the aqueous equilibrium [MoCl(OH)3(H2O)2] ⇌ [MoCl(OH)4(H2O)]⁻ + H⁺ by r2SCAN-D4/SMD//B3LYP-D4 with no outer waters and a literature proton hydration energy (remark: the same calculation in ωB97M-V/SMD missed its lab check; the method's mean absolute error on like measurements is 4.0 log units) -> pKa at 25 °C 6.7
CoSi2 (Fm-3m), Ni migration by the vacancy mechanism, on Co's site, paired with a vacancy of Co, rich limits set by the pure elements or spontaneous vacancies, ignoring other compounds by r2SCAN meta-GGA (remark: this method missed its lab check; an upper bound; diffusion in real samples may be far faster) -> activation energy of diffusion with equilibrium vacancies (Co-rich) 4.74 eV, activation energy of diffusion with equilibrium vacancies (Si-rich) 3.51 eV
slab model of the orthorhombic Pca21 Hf₀.₅Zr₀.₅O₂ (111) surface (free-standing, 2 cation layers), c as the polar axis, Hf and Zr alternating plane by plane, 45 Å² slab cell with 1 × (F replacing O on its negative face plus F⁻ added on its positive face) by r2SCAN+rVV10 (remark: not checked against measurements) -> mean bond length of O bound to 4 cations (at the polarization's negative face) 2.19 Å, mean Bader charge of O bound to 4 cations (at the polarization's negative face) -1.33 e
a-SiO₂ terminated by OH at an areal density of 4.1 nm⁻², band of the Si-H stretch of SiH bonded to two Cl and O (one mode per cell) at the reacting site before the step O-SiHCl2* + H2O → O-SiHCl(OH)* + HCl (earlier: SiHCl3 binds at O-H and loses Cl as HCl), computational cell 1.5 nm² in area by DFT (PBEsol) (remark: not checked against measurements; one small patch, and a learned potential made the glass; rough, from few k-points) -> infrared intensity (per cell, summed over both in-plane directions) 35 km/mol
otherwise H-terminated 4H-SiC(0001) with bilayer steps, reaction C2H4(g) → C2H4* (addition to dangling bonds; one C atom bonds to each site) at two neighbouring atoms of a step's edge (bare C and bare C), slab model with a 2.62 nm² lateral cell by transition-state theory on r2SCAN+rVV10 (remark: this method missed its lab check on barriers; a spin crossing wasn't calculated; a structure isn't fully relaxed; its electronic state is in doubt) -> log10 of the rate of crossing the barrier in s⁻¹ (from the gas at 1 Torr, per free site, 1100 °C) 2.0, log10 of the rate of crossing the barrier in s⁻¹ (from the gas at 1 Torr, per free site, 1350 °C) 2.2, log10 of the rate of crossing the barrier in s⁻¹ (from the gas at 1 Torr, per free site, 1600 °C) 2.3
tungsten mononitride (No. 221), Auᵢ diffusion by r2SCAN meta-GGA (remark: not checked against measurements) -> migration barrier (in all three dimensions) 3.79 eV, solution energy at the highest saddle (against bulk Au) 9.15 eV
surface-fluorinated bixbyite-type In₂O₃(111) with 3.4 F atoms/nm² in bridging positions, etch step *InF2 + *O + HF(g) + HF(g) → *InF2-F + *O-H + HF(g) (HF splitting its H-F bond over InF2 and O, with a second HF as the proton's relay), simulation box with 1.78 nm² in-plane area by rev-vdW-DF2//r2SCAN+rVV10 (remark: not checked against measurements; no saddle was found; the barrier from the intact adsorbed state is unknown) -> overall barrier (largest rise from any state to a later one, desorption included) 0.66 eV
beta-Si3N4 (P63/m), interstitial Pt, in its lowest form at each charge by r2SCAN meta-GGA (remark: not checked against measurements) -> relaxation volume (charge 0) 3.7 Å³, slope of the formation energy with tensile biaxial strain in the (001) plane (charge 0) -61 meV/%, slope of the formation energy with tensile strain under uniaxial stress along [100] (charge 0) -18 meV/%
ligand dissociation RuO(acac)* → acac* + RuO* on the (10-15) facet of Ru, acac: acetylacetonate by optB88-vdW//rev-vdW-DF2 (remark: the same calculation in rev-vdW-DF2 missed its lab check) -> activation barrier from the adsorbed reactant 0.90 eV
a-In–Ga–Zn–O with cation ratio In:Ga:Zn = 1:1:2, O atom (bonded to 1 In, 1 Ga and 1 Zn; 3.00 Å from the defect) at an O vacancy holding one H (charge +1; as H on metal; the missing O was bonded to 2 Ga and 1 Zn; nearest metals Ga at 1.7 Å, Ga at 1.9 Å, Zn at 2.0 Å, In at 3.2 Å and Zn at 3.4 Å) by HSE06 on r2SCAN geometries (remark: such values missed their lab check; a learned potential made the glass) -> quadrupole coupling C_Q of ¹⁷O 5.41 MHz
bare Mo(110), C atom (bonded to H, C and S, and to 2 Mo of the surface) of intact adsorbed thiophene, coverage 0.89 per nm² by r2SCAN ΔSCF on r2SCAN+rVV10 geometries (remark: not checked against measurements; at best metastable, as a reacted form is lower) -> core-level C 1s binding-energy shift (relative to C bonded to H, C and S in gaseous thiophene, after adding the adsorbate-free surface's work function) -1.25 eV, initial-state part of the C 1s shift (relative to C bonded to H, C and S in gaseous thiophene, after adding the adsorbate-free surface's work function) 1.80 eV, final-state (screening) part of the C 1s shift (relative to C bonded to H, C and S in gaseous thiophene, after adding the adsorbate-free surface's work function) -3.05 eV
N₂ adsorbate on the silicon-terminated (112) face of tetragonal-phase MoSi₂ by RPBE//rev-vdW-DF2 (remark: the same calculation in rev-vdW-DF2 missed its lab check) -> adsorption energy (negative if bound) 0.06 eV, formation energy (against NH3(g) and H2(g)) 1.67 eV
corundum (aluminium oxide), vacant oxygen site (Va_O), total magnetic moment 1 μB for q = -1 and 0 μB for q = -2 by HISS (remark: one charge is never the lowest (negative U)) -> mass-weighted displacement ΔQ between the charge states (-1/-2) 2.13 amu^½ Å, largest displacement of an atom between the charge states (-1/-2) 0.28 Å
a-InGaZnO₄ (low density, 5.24 g/cc), In atom (with a share of the trapped electrons; neighbours O at 2.13, 2.17 and 2.20 Å; nearest metal Zn at 2.58 Å; 2.58 Å from the defect) at interstitial H (charge -1; as a hydroxyl; nearest metals Ga at 2.4 Å, Zn at 2.5 Å, Zn at 2.5 Å, In at 2.6 Å and In at 3.1 Å) by LAK on r2SCAN geometries (remark: such values missed their lab check, which had only other elements; a learned potential made the glass; metals trap two of the electrons, and in HSE06 such forms are almost never as stable as charge +1; includes a lasting rearrangement of the glass) -> quadrupole coupling C_Q of ¹¹⁵In -346 MHz, field-gradient asymmetry η 0.55
gaseous n-C4H10, name: butane by CCSD(T)//ωB97X-D3(BJ) -> vertical ionization energy 11.58 eV, adiabatic ionization energy 10.32 eV
a-In–Ga–Zn–O with cation ratio In:Ga:Zn = 1:3:6, O atom (neighbours Zn at 1.89 Å (which has 4 O), In at 2.03 Å (4 O), In at 2.06 Å (6 O); 3.86 Å from the defect) at an O vacancy (charge +1; the missing O was bonded to 1 In, 1 Ga and 1 Zn; nearest metals In at 2.1 Å, Ga at 2.2 Å, Zn at 2.4 Å, Zn at 3.2 Å and Ga at 3.2 Å) by HSE06 on r2SCAN geometries (remark: not checked against measurements; a learned potential made the glass; it may ionize in a larger cell; this form is never the stable one in HSE06) -> isotropic ¹⁷O hyperfine coupling -37.7 MHz, principal ¹⁷O hyperfine value (smallest in size) -29.5 MHz, principal ¹⁷O hyperfine value (middle in size) -29.8 MHz, principal ¹⁷O hyperfine value (largest in size) -53.8 MHz
amorphous indium zinc oxide with an atomic In:Zn ratio of 5:1, In atom (bonded to 5 O; to 6 O without the defect; 2.77 Å from the defect) at an O vacancy holding two H (charge +2; as one H on metal and a hydroxyl; the missing O was bonded to 4 In and 1 Zn; nearest metals Zn at 2.0 Å, In at 2.3 Å, In at 2.6 Å, In at 2.7 Å and In at 2.8 Å) by r2SCAN meta-GGA (remark: such values missed their lab check, which had only other elements; a learned potential made the glass) -> quadrupole coupling C_Q of ¹¹⁵In 214 MHz, field-gradient asymmetry η 0.86
7 atomic layers of N-terminated rocksalt TiN(111) between MnP-type PtSi(010) leads, stacking sequence from the bottom, 3:13:3 surface-cell match, coherency strain at most 2.8%, relative azimuthal rotation of close-packed rows between neighbours 1° then 1° by r2SCAN + Landauer transport (remark: this method missed its lab check on sharp joins of pure metals; an idealized interface; a lower structure may exist) -> specific resistance 7.22 fΩ m², mean electron reflection probability 75.6 %, Landauer conductance per area 0.1047 ×10¹⁵ S/m²
gas-phase dissociative ionization e⁻ + AlF3(OMe2) → AlF2(OMe2)⁺ + F + 2 e⁻ by r2SCAN-D4//ωB97X-D3(BJ) (remark: not checked against measurements) -> thermochemical threshold energy at 0 K 13.14 eV
stepwise complex formation equilibrium [InCl₃(H₂O)₃] + Cl⁻ ⇌ [InCl₄(H₂O)₂]⁻ + H₂O in aqueous medium by r2SCAN-D4/SMD//B3LYP-D4 with 12 explicit outer waters (remark: the same calculation in ωB97M-V/SMD missed its lab check; the method's mean absolute error on like measurements is 1.9 log units) -> log10 of the binding constant at 25 °C 1.3
an extra Ru atom in amorphous GeSe2, mean over cells' lowest sites by r2SCAN+rVV10 on r2SCAN geometries (remark: not checked against measurements; a learned potential made the glass; the guest binds to a flaw of the glass in some cells; an electronic state is unsure) -> transition level above valence band (+1/0) 0.22 eV, transition level above valence band (0/-1) 0.97 eV
hafnon (hafnium(IV) silicate), hydrogen–hydrogen defect pair (Hᵢ–Hᵢ), charge -1, spin 1/2, about C2 symmetry, nucleus: H with 1 H at 1.24 Å and 1 Si at 1.58 Å, part of the defect and with the most spin, mean of 2 alike by DD-PBE0 on HSE06 geometries (remark: this charge is never the stable one) -> isotropic ¹H hyperfine coupling a 561 MHz, axial ¹H hyperfine coupling b (A∥ = a + 2b) 8.42 MHz, net spin on the atom (in its Voronoi cell) 0.328 electrons
the gas-phase ligand exchange Ir(C2H4)2Cp + AlH3 → IrH(C2H4)2 + AlH2Cp by transition-state theory with Eckart tunneling on PW6B95-D3(BJ)//ωB97X-D3(BJ) (remark: not checked against measurements; one step's saddle wasn't found in DFT) -> log10 of the rate constant in cm³ molecule⁻¹ s⁻¹ (100 °C, high-pressure limit) -20.4, log10 of the rate constant in cm³ molecule⁻¹ s⁻¹ (200 °C, high-pressure limit) -17.7, log10 of the rate constant in cm³ molecule⁻¹ s⁻¹ (300 °C, high-pressure limit) -16.7, log10 of the rate constant in cm³ molecule⁻¹ s⁻¹ (400 °C, high-pressure limit) -16.1
NiSi (Pnma), W on Si's site by DFT (PBEsol) (remark: not checked against measurements) -> formation energy relative to that of W's most stable site (extreme Ni-rich limit, where a native defect costs no energy) 0.00 eV, formation energy relative to that of W's most stable site (extreme Si-rich limit, where a native defect costs no energy) 4.02 eV, formation energy relative to that of W's most stable site (chemical potentials midway between their two extremes) 1.95 eV